Computed values

According to r²SCAN, oxygen interstitial in a-InGaZnO$_4$ (charge 0, as a peroxide ion, with O bonded to Ga at 1.87 Å, Zn at 2.24 Å, and O bonded to Zn at 2.02 Å, Zn at 2.17 Å, In at 2.31 Å) (remark: a learned potential made the glass) has a d(O–O) of 1.473 angstrom, a maximum harmonic wavenumber ν̃_max of the defect atoms, host held fixed of 895 1/cm and a Bader charge averaged over those O atoms of -0.70 e.